Calculated properties

When the CH3CH(CH3)OH* → CH3C(CH3)OH* + H* step on the (0001) facet of Ru precovered with 1.3 DMBD per nm² (1.59 nm² cell, dmbd: 2,3-dimethylbutadiene) is calculated with rev-vdW-DF2 (remark: this method missed its lab check on clean surfaces' barriers; the clean surface's cell may differ in width), the energy of the transition state less that on the clean surface, both relative to the gas is 0.12 eV.

When the surface step Ir(CH2CHCH2)(CO)3* + O* → Ir(CO)3* + CH2CH(CH2)O* on an Ir(211) slab carrying 7.7 preadsorbed O atoms per nm² (in-plane cell area 1.82 nm²) is calculated with RPBE//rev-vdW-DF2 (remark: the clean surface was searched harder than the layer; an earlier saddle may be higher; the clean surface's cell may differ in width; the clean surface's value is doubtful), the energy of the transition state less that on the clean surface, both relative to the gas is 2.89 eV.